Calculated properties

With RS-DDH, we obtain for Al4InP3Se3 in Pmm2 a calculated Eg^dir of 2.304 eV.
Calculations on HfPtSSe3 in P3m1 with HSE06+D3(BJ) yield a calculated Eg^dir of 1.716 eV.